DFT results

Cd2SSe (R-3m); r2SCAN meta-GGA; formation enthalpy -0.67 eV atom⁻¹
B2 RuV; PET-MAD-S 1.6 (machine-learned potential); formation enthalpy -0.29 eV atom⁻¹
Sc2HgNaTe4 (No. 123); PET-OMAD-S (machine-learned potential); formation enthalpy -0.82 eV atom⁻¹
GaAuS2 (No. 129); MACE-MPA-0 (machine-learned potential) (remark: doubtful: it includes the strain energy of another functional's geometry); formation enthalpy -0.14 eV atom⁻¹
W2Ge3C5 (No. 119); DFT-LDA; formation enthalpy 0.60 eV atom⁻¹
K2TaNbSe6 (P4/mmm); GGA-PBE (remark: doubtful: it includes the strain energy of another functional's geometry); formation enthalpy -0.76 eV atom⁻¹
Y3Sc2AlN6 (P3m1); PET-OMAD-S (machine-learned potential); formation enthalpy -1.75 eV atom⁻¹
CSi9 (No. 160); GGA-PBEsol; formation enthalpy 0.19 eV atom⁻¹
ordered VSe0.5S0.5 (No. 187); PBEsol+SOC (remark: doubtful: it includes the strain energy of another functional's geometry); formation enthalpy -0.81 eV atom⁻¹
ordered Hf0.5Zr0.5N (No. 12); GGA-PBE (remark: doubtful: it includes the strain energy of another functional's geometry); formation enthalpy -1.84 eV atom⁻¹
Al2PCl (No. 187); rev-vdW-DF2; formation enthalpy -0.27 eV atom⁻¹
NaScBi2Sb2 (Pm); AM05; formation enthalpy -0.35 eV atom⁻¹
ordered TiS0.5Se1.5 (No. 164), P-3m1 ordering, 25% unlike pairs; PBE+D3(BJ); formation enthalpy -1.20 eV atom⁻¹
Hg2TeS (Cm); DFT-LDA; formation enthalpy -0.19 eV atom⁻¹
Al6GaAs6P (No. 160); GGA-PBE; formation enthalpy -0.48 eV atom⁻¹
FeBa2I6 (No. 225); SevenNet-l3i5 (machine-learned potential); formation enthalpy -1.20 eV atom⁻¹
Ga3Al2InN6 (P31m); DFT-LDA (remark: doubtful: it includes the strain energy of another functional's geometry); formation enthalpy -0.95 eV atom⁻¹
copper indium telluride (No. 166); GGA-PBEsol; formation enthalpy -0.12 eV atom⁻¹; vs measured: CuInTe2 (I-42d): formation enthalpy -0.2775 eV/atom
ordered SnSe1.5Te0.5, ultrathin sheet; GGA-PBE; formation enthalpy -0.26 eV atom⁻¹
PbSnSeTe (No. 160); PET-OMAD-S (machine-learned potential) (remark: doubtful: it includes the strain energy of another functional's geometry); formation enthalpy -0.38 eV atom⁻¹
VBiC2 (No. 186); GGA-PBE (remark: doubtful: it includes the strain energy of another functional's geometry); formation enthalpy 0.88 eV atom⁻¹
CoFeSi4 (No. 166); GGA-PBE; formation enthalpy -0.36 eV atom⁻¹
cadmium sulfide (No. 186); PBEsol+D3(BJ) (remark: doubtful: it includes the strain energy of another functional's geometry); formation enthalpy -0.64 eV atom⁻¹; vs measured: CdS (hexagonal, P63mc): formation enthalpy -161.9 kJ/mol, or -0.839 eV/atom
SnMgHgSe2S2 (No. 5); DFT-LDA (remark: doubtful: it includes the strain energy of another functional's geometry); formation enthalpy -0.60 eV atom⁻¹
BeCd5Se6 (No. 164); PET-OMAD-S (machine-learned potential); formation enthalpy -0.41 eV atom⁻¹
NbTa2Ge6 (No. 21); GGA-PBE; formation enthalpy -0.26 eV atom⁻¹
SrY2CoO5 (Immm); GGA-PBEsol; formation enthalpy -2.79 eV atom⁻¹
cesium lithium chromate (No. 216); AM05; formation enthalpy -2.22 eV atom⁻¹
LiCuSi (P-62m); GGA-PBE; formation enthalpy -0.11 eV atom⁻¹
Cd2MnO4 (I41/acd); PBE+U; formation enthalpy -1.49 eV atom⁻¹
BiPbAu2Ca4 (No. 166); GGA-PBE; formation enthalpy -0.75 eV atom⁻¹
MoTiTe4 (No. 31); PBE+D3(BJ); formation enthalpy -0.40 eV atom⁻¹